Calculated properties

Within PET-MAD-S 1.6 (machine-learned potential), rhombohedral TaHfCSi (R3m, #160) is found to have a lowest zone-center optical phonon frequency (negative if imaginary) of 114.0 cm⁻¹.
Within DFT (PBEsol), orthorhombic Fe<sub>6</sub>CoMn (Pmm2, #25) is found to have a density ρ of 9.459 g cm⁻³, an average nearest-neighbor distance of 2.377 Å, an a-axis lattice constant of 3.845 Å, a lattice parameter b of 4.863 Å, a unit-cell parameter c of 4.215 Å and an average distance from the Fe site to its 12 nearest neighbors of 2.406 Å.
hexagonal CrAs (P6<sub>3</sub>/mmc, #194) was studied in DFT (PBE), where its density ρ equals 6.511 g cm⁻³, its average nearest-neighbor distance equals 2.531 Å, its a-axis lattice constant equals 3.647 Å, its unit-cell parameter c equals 5.620 Å and its average distance from the As site to its 6 nearest neighbors equals 2.531 Å. As measured, CrAs (B31 (MnP type), Pnma) has a density of 6.81 g/cm³.
Within DFT (PBEsol), ZrVN2 (P-6m2) is found to have a density of states within about 0.2 eV of the Fermi energy of 0.509 states/eV per atom and a Fermi-surface average of v<sub>F</sub> of 2.988 10⁵ m/s.